Computed values

compound	symmetry	system	lab value	method	remark	result
CoFe	C2/m	+1.5% biaxial strain in the (001) plane	-	PET-OMat-S (machine-learned potential)	-	energy relative to the unstrained cell 2.222 meV/atom; mean in-plane stress, positive in tension -2.909 GPa
beta-CuCNS	R3m	+1.6% uniaxial strain along [11-20], other dimensions held	-	GLLB-SC	-	hole mass (harmonic mean over directions) 0.735 m_e
CrSCl	#59	-	-	r²SCAN+rVV10	-	largest spin moment on one atom 3.039 μB
C10H10F6IN2P	#12	-	-	HSE06+D3(BJ)	-	calculated smallest direct gap 4.718 eV
PbTaNbV2O11	#160	(0001) biaxial strain, ε∥ = +2%, ε⊥ = 0	-	GGA-PBEsol	doubtful	hole mass (harmonic mean over directions) 2.153 m_e
NiAs-type BaO	-	keeping the RaO lattice	unstrained BaO (cubic, Fm-3m): band gap = 3.8 eV (300 K)	MS0	-	calculated band gap 2.89 eV
SrPbBi2	#123	keeping the SrGaBi2 lattice	-	WC	-	density of states within about 0.2 eV of the Fermi level 0.629 states/eV per atom; mean Fermi velocity 6.957 10⁵ m/s
C7H4Cl2O	#4	at 2 GPa	-	rVV10	without LO-TO splitting	highest zone-center phonon 3147 cm-1
CsNa2AgO2	I4/mmm	-	-	GGA-PBEsol	-	volume 18.8 Å³/atom
Cs2U2O7	#12	(001) biaxial strain, ε = +2.25%	-	vdW-DF2	-	energy relative to the unstrained cell 10.22 meV/atom; mean in-plane stress, positive in tension 3.405 GPa
WRu6Ti5	#65	keeping the WRu6Al5 lattice	-	r²SCAN	-	mean distance to the nearest neighbour 2.591 Å; mean distance from the Ti site to its 8 nearest neighbours 2.598 Å
ScBiO4	#65	(010) biaxial strain, ε = +0.5%	-	r²SCAN	-	volume 13.1 Å³/atom
Mo3Se2Te4	P3m1	-	-	rev-vdW-DF2	-	volume 24.4 Å³/atom
ordered Ge0.75Si0.25	#11	(001) biaxial strain, ε = -2%	-	Tersoff (force field)	-	energy relative to the unstrained cell 10.40 meV/atom; mean in-plane stress, positive in tension -3.878 GPa
Ag4AlGa3S8	#5	-	-	HSE	-	volume 21.6 Å³/atom
K2LiAg3V2O8	#81	(001) biaxial strain, ε = -2%	-	evGW0@PBEsol	-	calculated band gap 3.43 eV
Pt5ZnSi	#123	-	-	PET-OMat-S (machine-learned potential)	-	formation energy -0.49 eV/atom
CoCu2Ni2	I4mm	-	-	PET-OMat-S (machine-learned potential)	-	bulk modulus 177 GPa
TiGa2	#65	-	-	AM05	-	density of states within about 0.2 eV of the Fermi level 0.397 states/eV per atom
MgHgZn3S5	#44	-	-	PET-MAD-S 1.6 (machine-learned potential)	-	formation energy -0.98 eV/atom
Ag2MgSnSe2Te2	#5	-	-	r²SCAN	-	hole mass (harmonic mean over directions) 0.244 m_e; shear modulus (Hill average) 13.00 GPa; Young's modulus (Hill average) 35.52 GPa; Poisson's ratio (Hill average) 0.366; longitudinal speed of sound in a polycrystal 3.412 km/s
YAlTa2O8	#82	-	-	HSE	-	calculated smallest direct gap 4.989 eV
21H-SiC	-	(0001) biaxial strain, ε = -2%	-	Vashishta (force field)	-	energy relative to the unstrained cell 12.41 meV/atom; mean in-plane stress, positive in tension -9.978 GPa
V2WMn2	#166	-	-	GGA-PBEsol	without LO-TO splitting	highest zone-center phonon 309 cm-1
CdI2-type FeBr2	-	magnetic moments in a 120° spiral	-	rVV10	-	mean distance to the nearest neighbour 2.639 Å
MgCd7SeTe7	Pmm2	-	-	r²SCAN	-	volume 34.2 Å³/atom
HfZrW2Se2Te6	#6	-	-	rev-vdW-DF2	-	volume 25.6 Å³/atom
Cu2BiSbS2H4	Amm2	-	-	GGA-PBEsol	-	reflectance at 589 nm 51.70 %; refractive index at 589 nm 4.462; extinction coefficient at 589 nm 2.667; refractive index at 193 nm 1.329; extinction coefficient at 193 nm 1.924
RuGaCl6	#148	-	-	SevenNet-l3i5 (machine-learned potential)	-	elastic constant C44 28.11 GPa; Poisson's ratio (Hill average) 0.239; longitudinal speed of sound in a polycrystal 4.341 km/s; transverse speed of sound in a polycrystal 2.541 km/s; elastic Debye temperature 301.1 K
KSmO2	R-3m	+2.25% uniaxial strain along [11-20]	-	CHGNet 0.3.0 (machine-learned potential)	-	energy relative to the unstrained cell 3.690 meV/atom; uniaxial stress, positive in tension 2.894 GPa
Y3Ni2MnAl3	#189	++− spin pattern	-	r²SCAN	-	magnetic moment 0.13 μB/atom
NbCr4Mo2	#166	-	-	GGA-PBEsol	-	formation energy 0.07 eV/atom